DFT results

## YAl3N4 (space group Cm), substitutional Pb impurity at the Al site, ordered alloy, Wyckoff position 2a, coordinated by 4 N at an average distance of 1.96 Å
DD-RSH-CAM results
remark: a charge may not be stable; this method missed its lab check on levels
photoluminescence linewidth at room temperature for recombination of a valence-band hole with the defect in charge state 0: 0.60 eV

## InAlP2 (space group P-4m2), substitutional B impurity at the P site
HSE06 results
spectral width of the emission at room temperature (e⁻ capture, initial q = -1): 0.32 eV

## Al8SbAs7 (space group F-43m), Ta interstitial defect, alloy with ordered site occupancies
DD-RSH-CAM results
remark: a lower state may be missing; this method missed its lab check on levels
photoluminescence linewidth at room temperature for recombination of a valence-band hole with the defect in charge state +1: 0.22 eV